DFT results

## amorphous GaZnO_x (Ga/Zn = 5/1), O atom (neighbours Ga at 1.84 Å (which has 4 O), Ga at 1.85 Å (4 O), Ga at 2.02 Å (4 O)), defect-free, quenched sample 5, 1 eV broadening, energy scale calibrated to ZnO's measured peak
r2SCAN with half a core hole results
remark: such values missed their lab check; a learned potential made the glass
O K-edge absorption onset at a cross section of 0.25 Mb: 532.77 eV
centre of gravity of the oxygen K-edge X-ray absorption spectrum over 528–548 eV: 539.20 eV
energy of the 1st of 4 peaks in the oxygen K-edge X-ray absorption spectrum: 534.3 eV
absorption peak position E_peak at the O K edge (peak 2 of 4): 537.2 eV
oxygen K-edge NEXAFS peak position (3rd peak out of 4): 539.5 eV
energy position of peak 4 of 4 in the O K-edge X-ray absorption near-edge structure: 545.0 eV

## a-InGaZnO4 at a low density of 4.75 g/cm³, O atom (neighbours Ga at 1.77 Å (which has 4 O), Ga at 1.79 Å (4 O); 2.46 Å from the defect) at an O vacancy (charge 0; the missing O was bonded to 1 In, 2 Ga and 1 Zn; nearest metals Ga at 1.6 Å, In at 2.1 Å, Ga at 2.2 Å, Zn at 2.5 Å and Ga at 2.9 Å), 1 eV broadening, energy scale calibrated to ZnO's measured peak
r2SCAN with a full core hole results
remark: such values missed their lab check; a learned potential made the glass
O K-edge absorption onset at a cross section of 0.25 Mb: 531.18 eV
centre of gravity of the oxygen K-edge X-ray absorption spectrum over 528–548 eV: 538.49 eV
energy of the 1st of 5 peaks in the oxygen K-edge X-ray absorption spectrum: 534.7 eV
absorption peak position E_peak at the O K edge (peak 2 of 5): 537.3 eV
oxygen K-edge NEXAFS peak position (3rd peak out of 5): 539.2 eV
energy position of peak 4 of 5 in the O K-edge X-ray absorption near-edge structure: 543.4 eV